Computed values

crystal, symmetry, system, method, remark, result, lab value
monoclinic NaInSi2O6, C2/c, -, PBEsol, -, mass density 4.091 g/cm³; average distance from each atom to its closest neighbor 1.753 Å; a-axis lattice constant 9.966 Å; unit-cell parameter b 9.149 Å; cell parameter along the c axis 5.412 Å; β (conventional cell) 107.4 deg, "density = 4.13 g/cm³ (pyroxene, calculated from X-ray cell)"
rhombohedral BiSbSeTe2, R3m, +1.2% biaxial strain parallel to (0001), PBE0@PBE, "doubtful: the step to a band edge, which was taken from another method's bands, may not hold here", calculated E_gap 0.31 eV, -
Nb3MoRu5Co3, Pmm2, +2% uniaxial strain along [001], MACE-MPA-0 (machine-learned potential), -, E_strain 2.696 meV/atom; tension-positive uniaxial stress 3.112 GPa, -
monoclinic SrTmCrO4, P21/c, -, PBE+U, -, V/N 13.1 Å³ per atom, -
tetragonal NaLaTi2O6, P4/mmm, -, PBEsol, without LO-TO splitting, highest optical phonon frequency at Γ 774 1/cm, -
orthorhombic Sn4C3Ge, Amm2, -, PBE+D3(BJ), -, density of states within about 0.2 eV of the Fermi energy 0.070 states/eV per atom, -
AuIn2, Fm-3m, -, PBEsol, -, lowest ω_opt(Γ) (< 0 if imaginary) 120.2 1/cm, -
BiGaO3, R-3c, -, HSE06, -, calculated E_gap 3.46 eV, -
trigonal HfSn3Se8, P-3m1, -, PET-OMat-S+D3(BJ) (machine-learned potential), -, V/N 25.5 Å³ per atom, -
Li2HfWO6, R3, -, PBE, -, directional harmonic mean hole mass ⟨1/mh*⟩⁻¹ 2.304 m_e; modulus of rigidity (Hill average) 82.80 GPa; isotropic Young's modulus in the Voigt–Reuss–Hill (VRH) scheme 201.9 GPa; elastic stiffness c11 215.8 GPa; elastic stiffness c12 47.68 GPa, -
trigonal Li2SrSiO4, P3121, under 5 GPa, PET-OMat-S (machine-learned potential), -, V/N 11.1 Å³ per atom, -
Hf2SeTe3, P3m1, -, r2SCAN, doubtful: the gap is so narrow that the bands may be crossed or inverted, calculated smallest direct gap 0.733 eV, -
monoclinic SbTaBr8, P2/m, -, LDA, -, calculated E_gap 0.32 eV, -
WMo2Re2S10, -, "sheet, +1.2% biaxial strain in its plane", PBE, -, conduction band minimum below the vacuum level 4.38 eV, -
trigonal B2NP, P3m1, under 4 GPa, r²SCAN+D3(BJ), -, density of states within about 0.4 eV of the Fermi energy 0.213 states/eV per atom, -
monoclinic Ga2AlSbAs2, Cm, +2% biaxial strain parallel to (001), HSE06@PBE, -, calculated E_gap 1.08 eV, -
HfTeF2, P4/mmm, -2% biaxial strain in the (001) plane, TPSS, -, V/N 22.8 Å³ per atom, -
rhombohedral In6AlAs7, R3m, -, LAK, -, calculated E_gap 0.47 eV, -
tetragonal LuNbO4, I41/amd, -, PBEsol, -, elastic-constant Debye temperature TD 318.5 K, -
InGaSe3, P63/mmc, -, PET-OMat-S (machine-learned potential), -, elastic stiffness c44 22.90 GPa; Poisson's ratio (Hill) 0.366; polycrystalline P-wave velocity 3.670 km/s; transverse acoustic velocity vT in polycrystalline form 1.688 km/s; elastic-constant Debye temperature TD 191.4 K, -
NiAs-type MnSb, P63/mmc, AFM stacking of FM (0001) layers, RPBE, -, density of states within about 0.4 eV of the Fermi energy 0.832 states/eV per atom; largest on-site spin moment 3.329 Bohr magnetons; energy referenced to the solution from a ferromagnetic initial guess 115.8 meV per Mn atom, "MnSb (NiAs type, P63/mmc): ordered moment = 3.3 μB (powder, for Mn, 293 K, magnetic form factor extrapolated to zero scattering vector, neutron diffraction)"
monoclinic MnPTe3, C2/m, -3% biaxial strain parallel to (001), LDA, -, net magnetic moment μ 0.00 μB/atom, -
ZrSiTe, P4/nmm, -3% uniaxial strain along [110], PBE+D3(BJ), doubtful, E_strain 12.68 meV/atom, -
trigonal In4Ga4SSe7, P3m1, -, PET-OMAD-S+D3(BJ) (machine-learned potential), -, lowest ω_opt(Γ) (< 0 if imaginary) 15.88 1/cm, -